1. BaSrZn2O2Se2 (P3m1, trigonal): DFT-r2SCAN largest component of the Pockels tensor 3.30 pm/V, largest product of the cubed refractive index and the Pockels coefficient 28.2 pm/V, max. EO figure of merit n³r/ε_r (ε_r parallel to the field) 3.13 pm/V
2. Ag2MgSiS4 (I-4, tetragonal): DFT-r2SCAN largest component of the Pockels tensor 1.98 pm/V, largest product of the cubed refractive index and the Pockels coefficient 23.8 pm/V, max. EO figure of merit n³r/ε_r (ε_r parallel to the field) 3.12 pm/V
3. CaB3O5(OH) (Pna21): DFT-r2SCAN largest component of the Pockels tensor 1.42 pm/V, largest product of the cubed refractive index and the Pockels coefficient 6.17 pm/V, max. EO figure of merit n³r/ε_r (ε_r parallel to the field) 0.88 pm/V
4. tungsten(IV) selenide (WSe2) (P63mc, hexagonal): r2SCAN and r2SCAN+rVV10 largest component of the Pockels tensor 0.62 pm/V, largest product of the cubed refractive index and the Pockels coefficient 9.41 pm/V, max. EO figure of merit n³r/ε_r (ε_r parallel to the field) 1.54 pm/V
5. Sr4SbAsO (I4mm, tetragonal): r2SCAN and r2SCAN+rVV10 largest component of the Pockels tensor 1.61 pm/V, largest product of the cubed refractive index and the Pockels coefficient 29.8 pm/V, max. EO figure of merit n³r/ε_r (ε_r parallel to the field) 2.08 pm/V
6. ZnAl2Se2S2 (C2, monoclinic): DFT-r2SCAN largest component of the Pockels tensor 2.06 pm/V, largest product of the cubed refractive index and the Pockels coefficient 24.6 pm/V, max. EO figure of merit n³r/ε_r (ε_r parallel to the field) 3.04 pm/V
7. La4O4Se3 (Amm2, orthorhombic): DFT-r2SCAN largest component of the Pockels tensor 10.3 pm/V, largest product of the cubed refractive index and the Pockels coefficient 310 pm/V, max. EO figure of merit n³r/ε_r (ε_r parallel to the field) 23.4 pm/V
8. AgScTe2 (R3m, rhombohedral): r2SCAN and r2SCAN+rVV10 largest component of the Pockels tensor 1.27 pm/V, largest product of the cubed refractive index and the Pockels coefficient 39.9 pm/V, max. EO figure of merit n³r/ε_r (ε_r parallel to the field) 3.38 pm/V
9. SrB2Se6 (Cmc21, orthorhombic): r2SCAN and r2SCAN+rVV10 largest component of the Pockels tensor 1.94 pm/V, largest product of the cubed refractive index and the Pockels coefficient 26.6 pm/V, max. EO figure of merit n³r/ε_r (ε_r parallel to the field) 2.48 pm/V
10. Sr2Al2O5 (Ima2): DFT-r2SCAN largest component of the Pockels tensor 1.03 pm/V, largest product of the cubed refractive index and the Pockels coefficient 6.04 pm/V, max. EO figure of merit n³r/ε_r (ε_r parallel to the field) 0.49 pm/V
11. Na2Al2Si3O10·2H2O (Fdd2, orthorhombic): DFT-r2SCAN largest component of the Pockels tensor 1.05 pm/V, largest product of the cubed refractive index and the Pockels coefficient 3.41 pm/V, max. EO figure of merit n³r/ε_r (ε_r parallel to the field) 0.72 pm/V
12. hardystonite (Ca2ZnSi2O7): DFT-r2SCAN largest component of the Pockels tensor 0.56 pm/V, largest product of the cubed refractive index and the Pockels coefficient 2.72 pm/V, max. EO figure of merit n³r/ε_r (ε_r parallel to the field) 0.23 pm/V
13. Ca2TaN3 (Cmc21): DFT-r2SCAN largest component of the Pockels tensor 1.28 pm/V, largest product of the cubed refractive index and the Pockels coefficient 14.1 pm/V, max. EO figure of merit n³r/ε_r (ε_r parallel to the field) 1.50 pm/V
14. Sr3Ga3SbSi2O14 (P321): DFT-r2SCAN largest component of the Pockels tensor 0.76 pm/V, largest product of the cubed refractive index and the Pockels coefficient 4.16 pm/V, max. EO figure of merit n³r/ε_r (ε_r parallel to the field) 0.39 pm/V
15. ordered In0.25Al0.75As (P-43m, cubic): DFT-r2SCAN largest component of the Pockels tensor 1.67 pm/V, largest product of the cubed refractive index and the Pockels coefficient 44.9 pm/V, max. EO figure of merit n³r/ε_r (ε_r parallel to the field) 4.01 pm/V, index of refraction 2.998
16. BIBO (BiBO): DFT-r2SCAN largest component of the Pockels tensor 5.40 pm/V, largest product of the cubed refractive index and the Pockels coefficient 34.0 pm/V, max. EO figure of merit n³r/ε_r (ε_r parallel to the field) 4.31 pm/V
17. IrAsTe (P213): DFT-r2SCAN largest component of the Pockels tensor 0.52 pm/V, largest product of the cubed refractive index and the Pockels coefficient 36.4 pm/V, max. EO figure of merit n³r/ε_r (ε_r parallel to the field) 1.68 pm/V, index of refraction 4.13
18. CuMg2InS4 (I-42m, tetragonal): DFT-r2SCAN largest component of the Pockels tensor 1.36 pm/V, largest product of the cubed refractive index and the Pockels coefficient 18.0 pm/V, max. EO figure of merit n³r/ε_r (ε_r parallel to the field) 2.25 pm/V
19. Sr7H12Br2 (P-6, hexagonal): DFT-r2SCAN largest component of the Pockels tensor 0.20 pm/V, largest product of the cubed refractive index and the Pockels coefficient 1.47 pm/V, max. EO figure of merit n³r/ε_r (ε_r parallel to the field) 0.15 pm/V
20. tungsten dioxydifluoride (WO2F2) (Pmc21, orthorhombic): r2SCAN and r2SCAN+rVV10 largest component of the Pockels tensor 24.9 pm/V, largest product of the cubed refractive index and the Pockels coefficient 132 pm/V, max. EO figure of merit n³r/ε_r (ε_r parallel to the field) 18.3 pm/V
21. BeGeP2 (I-42d): DFT-r2SCAN largest component of the Pockels tensor 1.20 pm/V, largest product of the cubed refractive index and the Pockels coefficient 35.4 pm/V, max. EO figure of merit n³r/ε_r (ε_r parallel to the field) 3.29 pm/V
22. Hg2BeTe3 (Cmc21, orthorhombic): r2SCAN and r2SCAN+rVV10 largest component of the Pockels tensor 10.5 pm/V, largest product of the cubed refractive index and the Pockels coefficient 327 pm/V, max. EO figure of merit n³r/ε_r (ε_r parallel to the field) 20.6 pm/V
23. AgHgPS4 (Pc): DFT-r2SCAN largest component of the Pockels tensor 8.00 pm/V, largest product of the cubed refractive index and the Pockels coefficient 141 pm/V, max. EO figure of merit n³r/ε_r (ε_r parallel to the field) 11.0 pm/V
24. Ba5Sc6O14 (Cmc21, orthorhombic): DFT-r2SCAN largest component of the Pockels tensor 2.09 pm/V, largest product of the cubed refractive index and the Pockels coefficient 13.2 pm/V, max. EO figure of merit n³r/ε_r (ε_r parallel to the field) 0.96 pm/V
25. ZnBeTe2 (Pmn21, orthorhombic): r2SCAN and r2SCAN+rVV10 largest component of the Pockels tensor 1.90 pm/V, largest product of the cubed refractive index and the Pockels coefficient 38.6 pm/V, max. EO figure of merit n³r/ε_r (ε_r parallel to the field) 4.13 pm/V
26. CdSbP (C2, monoclinic): r2SCAN and r2SCAN+rVV10 largest component of the Pockels tensor 3.90 pm/V, largest product of the cubed refractive index and the Pockels coefficient 328 pm/V, max. EO figure of merit n³r/ε_r (ε_r parallel to the field) 17.2 pm/V
27. MgZnO2 (P3m1): DFT-r2SCAN largest component of the Pockels tensor 1.78 pm/V, largest product of the cubed refractive index and the Pockels coefficient 12.5 pm/V, max. EO figure of merit n³r/ε_r (ε_r parallel to the field) 1.19 pm/V
28. barium nitridoborate (Ba3B2N4) (P212121, orthorhombic): DFT-r2SCAN largest component of the Pockels tensor 0.83 pm/V, largest product of the cubed refractive index and the Pockels coefficient 6.72 pm/V, max. EO figure of merit n³r/ε_r (ε_r parallel to the field) 0.43 pm/V
29. NH4NaPO3F·H2O (Pc, monoclinic): r2SCAN and r2SCAN+rVV10 largest component of the Pockels tensor 1.40 pm/V, largest product of the cubed refractive index and the Pockels coefficient 4.65 pm/V, max. EO figure of merit n³r/ε_r (ε_r parallel to the field) 0.80 pm/V
30. orthorhombic magnesium silicon nitride (Pna21, orthorhombic): DFT-r2SCAN largest component of the Pockels tensor 1.28 pm/V, largest product of the cubed refractive index and the Pockels coefficient 10.8 pm/V, max. EO figure of merit n³r/ε_r (ε_r parallel to the field) 1.16 pm/V
31. BaSnTeO6 (P312, trigonal): DFT-r2SCAN largest component of the Pockels tensor 0.27 pm/V, largest product of the cubed refractive index and the Pockels coefficient 1.56 pm/V, max. EO figure of merit n³r/ε_r (ε_r parallel to the field) 0.16 pm/V
32. Ba3Ta6Si4O26 (P-62m): DFT-r2SCAN largest component of the Pockels tensor 0.61 pm/V, largest product of the cubed refractive index and the Pockels coefficient 4.25 pm/V, max. EO figure of merit n³r/ε_r (ε_r parallel to the field) 0.21 pm/V